First-principles data

Task: estimate the SOGGA11 result for Y replacing Ba (9-fold site) in Ba₃Hf₂O₇ (space group I4/mmm) (1 in every 6 substituted).
Answer: calculated widest gap near the Fermi level 3.442 eV and calculated gap between filled and empty levels 0.000 eV

Q: What does LC-ωPBE give for a neutral H interstitial in TlGeVCl6 (space group P312) (27-atom cell) (remark: doubtful)?
A: The calculated widest gap near the Fermi level is 5.768 eV.

Q: What does r²SCAN give for a neutral vacant H site in Cs₃CoH₆ (space group Fm-3m) (simulation box of 30 atoms)?
A: The calculated widest gap near the Fermi level is 1.472 eV and the calculated gap between filled and empty levels is 1.472 eV.

Task: estimate the DD-RSH-CAM result for a neutral Zn-on-Cd antisite defect in MgCdZnSe₃ (space group P6₃mc) (simulation box of 36 atoms).
Answer: calculated widest gap near the Fermi level 2.694 eV and calculated gap between filled and empty levels 2.694 eV